DFT results

According to r2SCAN+U, Mg₃W₂O₁₀ in #136 has a theoretical band gap of 0.9 eV.
At the an optimally tuned hybrid with spin-orbit coupling level, ZnBeS₂ in #122 shows a theoretical band gap of 4.8 eV.
According to G0W0 with spin-orbit coupling, NbSb₃O₈ in #2 has a theoretical band gap of 3.5 eV.
At the HSE06 level, MgSi₂B₁₂ in #8 shows a theoretical band gap of 1.6 eV.